First-principles data

* Hf2Ga (space group #140), (101)-oriented surface: r²SCAN+rVV10 work function 3.81 eV
* ψ-Au3In2, (10-12)-oriented surface: r²SCAN+rVV10 work function 4.65 eV
* La3TiSb5 (space group P63/mcm), (11-22) surface: r²SCAN+rVV10 work function 4.06 eV
* YPd (space group Pm-3m), (110) surface: PBE work function 3.22 eV
* TbRh2Si2 (space group I4/mmm), (001) surface, another cut: r2SCAN work function 2.80 eV
* L10 CuAu, (101)-oriented surface: PBE work function 4.95 eV
* Zr5Sn4 (space group #193), (10-12)-oriented surface: r2SCAN work function 3.80 eV
* Ce2BiN2 (space group #139), (001)-oriented surface: r2SCAN work function 4.99 eV
* ZrPdGe (space group Pnma), (100) surface: r²SCAN+rVV10 work function 2.92 eV
* OsSb2 (space group #58), (110)-oriented surface: r²SCAN+rVV10 work function 4.28 eV
* Nb3CuPb (space group P4/nmm), (001) surface: r2SCAN work function 4.18 eV
* BaSb2 (space group Cmcm), (111) surface: PBE work function 3.47 eV